Simulation summary

* pristine Cu(111), surface Cu atom (bonded to 9 Cu, and to C of the adsorbate; 0.1 Å above the adsorbate-free surface's top heavy atom; one of 2 alike) beside intact adsorbed CF2, 1.14 nm⁻² coverage: r2SCAN ΔSCF on r2SCAN+rVV10 geometries (remark: its lab check passed, but had no case like this) core-level Cu 2p3/2 binding energy (from the Fermi level, calibrated to one measured line) 932.96 eV, core-level Cu 2p3/2 binding-energy shift (relative to the substrate's own line) 0.16 eV, initial-state part of the Cu 2p3/2 shift (relative to the substrate's own line) 0.41 eV, final-state (screening) part of the Cu 2p3/2 shift (relative to the substrate's own line) -0.25 eV
* bare Cu2O(111) surface, surface Cu atom (bonded to O, and to O of the adsorbate; 0.6 Å below the adsorbate-free surface's top heavy atom; one of 2 alike) beside reacted hexafluoroacetylacetone (enol) (split into C5HF6O2 (on Cu) and H (on O)), 0.81 nm⁻² coverage: PBEsol ΔSCF on r2SCAN+rVV10 geometries (remark: its lab check passed, but had no case like this; another termination may be more stable; the surface is metastable, as it has a lower form; includes a rearrangement of the slab; its calibration, in a metal, may not carry over; other products may be lower; less sure for a transition metal in a compound) core-level Cu 2p3/2 binding energy (from the vacuum level of the adsorbate-free surface, calibrated to one measured line) 937.63 eV